First-principles data

formula; symmetry; case; method; remark; result
monoclinic CoAsO4; C2/m, #12; free-standing 2D crystal, number of layers: 4; rVV10; -; effective mass of electrons 0.82 m0
ZrTaN3; Pnma; -; DFT-HSE06; -; "calculated largest energy gap near the Fermi level 0.493 eV; calculated E_gap (HOMO-LUMO) 0.493 eV"
triclinic Sc2GeTe4; P-1, #2; -; PET-OMAD-S (machine-learned potential); -; average volume per atom 29 A^3/atom
tetragonal Co2PdGe2; P4/mbm, #127; (101) surface plane, thickness t = 8.8 Å; HISS; -; magnetization M 0.6 μ_B/atom
monoclinic Ga7As5Sb2; Cm, #8; neutral As_Ga (site 2 of 7), 42 atoms per supercell, pure elements as reference; DFT-HSE06; doubtful: it includes the strain energy of another functional's geometry; E_f 2.4 eV
tetragonal AlCoIrTi; P4mm, #99; (110) surface plane, thickness t = 8.5 Å; SG4; -; WF 4.6 eV
Sr2MgV2O8; R-3m; -; DFT-PBEsol; -; highest zone-center phonon frequency of the computed cell 1009 cm^-1
tetragonal Zn2Cu4Y; I4/mmm, #139; (100) surface plane, thickness t = 6.4 Å; DFT-HSE06; doubtful: it includes the strain energy of another functional's geometry; specific surface energy 1.4 J/m²
hexagonal Al3Ni2IrY3; P-62m, #189; -; DFT-r2SCAN; -; heat of formation -0.7 eV/atom
hexagonal NiTaGe; P-62m, #189; -; DFT-r2SCAN; -; "a 6.261 Å; lattice constant c 3.727 Å"
Mg2Zn3STe4; R3m; -; DFT-PBEsol; -; lowest ω_opt(Γ) (< 0 if imaginary) 27.88 cm^-1
BiGaO3; Pmc21; -; DFT-r2SCAN; -; "a 3.642 Å; cell length b 5.855 Å; lattice constant c 6.032 Å"
rhombohedral BiScSr2O6; R-3, #148; -; DFT-r2SCAN; doubtful; directional harmonic mean hole mass ⟨1/m_h*⟩⁻¹ 3.106 m0
trigonal BiSnIn; P3m1, #156; (11-20) surface plane, thickness t = 3.4 Å; TM; -; WF 4.1 eV
V3CrSnTe8; R3m; neutral Te vacancy (next to 1 Cr, 1 Sn and 2 V), 26-atom cell; DFT-PBEsol; -; "density of electronic states g(E) within roughly 0.4 eV on either side of the Fermi level 0.539 states/eV per atom; spin polarization around the Fermi energy 53.46 %; total spin moment per cell 16.73 μB; max. atomic spin moment m_s 3.189 μB"
Co2Al; Cmmm; -; PBEsol+DMFT; -; "highest long-lived on-site d-electron moment in the paramagnetic (PM) phase 1.509 μB; maximum instantaneous local moment of a d shell 1.833 μB; quasiparticle mass renormalization 3.548"
orthorhombic MoV11; Immm, #71; (001) surface plane, thickness t = 12.6 Å; vdW-DF3-opt2; -; density of electronic states g(E) within roughly 0.2 eV on either side of the Fermi level 1.583 states/eV per atom
rhombohedral Ga2Zn2SrBa2; R-3m, #166; neutral V_Sr, 28-site supercell; DFT-HSE06; -; density of electronic states g(E) within roughly 0.4 eV on either side of the Fermi level 0.703 states/eV per atom
Ir2Pt; Cmcm; -; r2SCAN+rVV10; -; calculated band gap 0.0 eV
rhombohedral SnPbS2; R-3m, #166; Sb_Sn, on 1 of 7 sublattice sites; r2SCAN+rVV10; doubtful; substitution energy E_sub 1.3 eV
orthorhombic Sn2In2AlPtSr3; Amm2, #38; -; TPSS; doubtful: it includes the strain energy of another functional's geometry; energy relative to the composition-weighted average of Sr3PtIn3Sn2 and Sr3PtAl3Sn2 in their P-62m forms -0.752 meV/atom
monoclinic Li3H3N2; Pm, #6; neutral N_i, 32 atoms per supercell, pure elements as reference; DFT-PBEsol; -; E_f 1.8 eV
rhombohedral Zn4HgSSe4; R3m, #160; P_Se (site 1 of 4), on 1 of 12 sublattice sites; PET-OMat-S+D3(BJ) (machine-learned potential); -; substitution energy E_sub 1.6 eV
rhombohedral PtBa2; R-3m, #166; (11-20) surface plane, thickness t = 9.0 Å; DFT-PBEsol; -; density of electronic states g(E) within roughly 0.2 eV on either side of the Fermi level 0.619 states/eV per atom